formula	space group	system	theory	remark	result
(010)-oriented monoclinic LiAuP2 surface	C2/m, monoclinic	film 14.5 angstroms in thickness	TM	doubtful: it includes the strain energy of another functional's geometry	surface energy 0.98 J/m²
monoclinic Sn4PtS5Se5	Cm, monoclinic	sheet, 1-layer	r2SCAN+D3(BJ)	doubtful	mean electron mass 0.46 electron masses
tetragonal Mo8Cr	I4/mmm, tetragonal	-	PET-OMat-S (machine-learned potential)	-	shear modulus (Hill average) 108.0 GPa; Young's modulus (Hill average) 282.1 GPa; elastic constant C11 426.4 GPa; elastic constant C12 152.2 GPa; elastic constant C13 150.5 GPa; elastic constant C33 427.4 GPa
(101)-oriented tetragonal Hf3RhCo2 surface	P4/mmm, tetragonal	film 11.9 angstroms in thickness	N12	doubtful	work function 3.58 eV
Al5As3Sb2	R3m	-	PBEsol	-	energy of formation -0.27 eV per atom
tetragonal Hf3Zr2VN6	P4mm, tetragonal	-	r2SCAN+rVV10	not the ground state	density of states within about 0.4 eV of the Fermi level 0.287 states/eV per atom; spin polarisation near the Fermi level 10.83 %; largest spin moment on one atom 1.965 μB
Mn3CoP4	Pm	-	PBEsol	-	lattice constant a 5.203 Å; lattice constant b 2.941 Å; lattice constant c 5.782 Å; density 6.525 g/cm³; mean distance to the nearest neighbour 2.229 Å; mean distance from Co to its 6 nearest neighbours 2.272 Å
tetragonal MgPtAl5	P4/mmm, tetragonal	neutral vacancy on the Al sublattice (12-fold site), pure-element reservoirs, 28-atom supercell	PET-MAD-S 1.6 (machine-learned potential)	-	defect formation energy 1.37 eV